| crystal | symmetry | case | theory | remark | surface energy [J/m²] |
|---|---|---|---|---|---|
| C12GeSi11 | P-4m2, tetragonal | (001) surface plane | DFT-r2SCAN | - | 3.16 |
| Ga3In2O7 | R-3m, rhombohedral | (0001) surface plane | DFT-r2SCAN | perhaps lowered by a distortion | 1.20 |
| F6SiTl2 | P-3m1, trigonal | (0001) surface plane | r2SCAN+rVV10 | - | 0.22 |
| CuO2Pt | Pmna, orthorhombic | (111) surface plane | r2SCAN+rVV10 | - | 1.48 |
| InO | P6_3/mmc, hexagonal | (20-21) surface plane | DFT-r2SCAN | - | 0.70 |
| Sc3C4 | P4/mnc | (101) surface | DFT-r2SCAN | - | 1.61 |
| Al5Mn3 | I4/mmm, tetragonal | (116) surface plane | DFT-r2SCAN | - | 1.49 |
| GeOTm | P-3m1, trigonal | (0001) surface plane | DFT-r2SCAN | - | 1.19 |
| Cu3GeO4 | R3m, rhombohedral | (0001) surface plane | DFT-r2SCAN | - | 0.64 |
| ClHP2Pt2S2 | Pc, monoclinic | (010) surface plane | DFT-r2SCAN | - | 0.85 |
| AlGaPt6 | Fm-3m, cubic | (110) surface plane | DFT-r2SCAN | - | 1.90 |
| As3Cd3CsGeHg3Se12 | R3, rhombohedral | (21-31) surface plane | r2SCAN+rVV10 | - | 0.51 |